Simulation summary

At the transition-state theory on ωB97M-V//r2SCAN+rVV10 level, the reaction O-H* + Ru(EtCp)2 → O-Ru(EtCp)* + EtCpH (Ru(EtCp)2 = bis(ethylcyclopentadienyl)ruthenium) on β-Si3N4(0001) with surface group densities of 6.0 nm⁻² (OH) and 6.0 nm⁻² (NH) (1.50 nm² cell, gas at 10 Pa) (remark: r2SCAN+rVV10 missed its lab check on sticking probabilities; the slab has a lower form) shows an Arrhenius activation energy at 250 °C, relative to the adsorbed state of 2.04 eV, a log10 of the rate constant from the adsorbed state in s⁻¹ at 250 °C of -7.0, a log kb (base 10, backward reaction, s⁻¹) at 250 °C of 11.0 and a log10 of the probability of reaction per gas-surface collision at 250 °C of -18.9. At the CCSD(T)//PBE0-D3(BJ) level, the gas-phase reaction Lu(NEtMe)3 → LuH(NEtMe)2 + MeN=CHMe (remark: not checked against measurements) shows an enthalpy change of the reaction at 298 K of 177.7 kJ/mol. At the one-shot HSE06 on r2SCAN+rVV10 orbitals and geometries level, a freestanding (110)-oriented tetragonal HfO2 (P42/nmc) thin film with a thickness of 6 cation layers (indexed on a 3.6 × 3.6 × 5.2 Å cell, at -3% biaxial strain, bare) (remark: not checked against measurements; it may have no barrier to the lower form; only metastable; the k-mesh can miss a band edge) shows an ionization energy averaged over both surfaces of 8.72 eV, an average electron affinity (EA) of the top and bottom surfaces of 3.21 eV and a computed band-gap energy (counting any surface states) of 5.52 eV. According to r2SCAN with HSE06 band edges, Zr on Ti's site in rutile TiO2 [P42/mnm] (in the growth that favours it most, with chemical potentials relative to the elements of -3.85 eV for Zr and -2.55 eV for Ti) (remark: not checked against measurements) has a formation energy at the VBM for charge state +2 of 0.68 eV, a formation energy at the VBM for charge state 0 of 0.57 eV and a formation energy (EF = Eg/2) of 0.57 eV. According to PBEsol (partly with r2SCAN force constants) + T-matrix and Boltzmann transport, H on N's site in wurtzite AlN [P63mc] (charge -1, 1 unpaired electron, H relaxed off the site, like an interstitial beside a vacancy, no free-carrier scattering, 1e20 defects/cm³, averaged over directions) (remark: the same calculation in r2SCAN missed its lab check on dopants that give free carriers; the defect's scattering is probably a little low; leaves out scattering by the defect's spin or reorientation; the change in the bonds probably reaches beyond the atoms calculated; from a small supercell, whose images affect the defect strongly) has a lattice contribution to thermal conductivity at room temperature including boundary scattering with Lb = 20 nm of 25.2 W/(m K), a lattice contribution to thermal conductivity at room temperature including boundary scattering with Lb = 100 nm of 46.6 W/(m K) and a lattice contribution to thermal conductivity at room temperature including boundary scattering with Lb = 1000 nm of 68.1 W/(m K). At the LAK on r2SCAN+rVV10 geometries level, Ta-doped 2H-WSe2 (P63/mmc) with 4.17% of W sites substituted (6.7×10²⁰ cm⁻³) (bulk layered crystal, periodic array of neutral dopants, at the undoped r2SCAN+rVV10 lattice, no spin-orbit coupling) (remark: the same calculation in HSE06 missed its lab check) shows a conductivity effective mass along c for the undoped host with rigid bands at the same hole concentration of 1.14 m_0 and a m_opt,⊥c of the pristine host under rigid-band hole doping to the same carrier concentration of 0.730 m_0. According to HISS, a Hg atom occupying a Ga lattice site (Hg(Ga)) in wurtzite gallium nitride [P6_3mc, no. 186] (net spin 2 μB at charge +1 and 1 μB at charge 0) (remark: such values missed their lab check) has a vertical emission energy for radiative electron capture at charge state +1 of 2.92 eV and a vertical excitation energy from the VBM to the defect level, initial charge state +1 of 1.14 eV. According to transition-state theory on optB88-vdW//r2SCAN+rVV10, H2 adsorbed on amorphous Al2O3 with 7.2 OH per nm², carrying the product of O-H* + Ru(PhEt)(Et-chd) → O-Ru(PhEt)(Et-chd·H)* (1.11 nm² cell, gas at 10 Pa) (remark: not checked against measurements; one patch of a glass that a learned potential made; the slab has a lower form) has a log10 of the fractional coverage of physisorbed or chemisorbed intact molecules in equilibrium with the gas at 250 °C, not counting reactions of -7.0.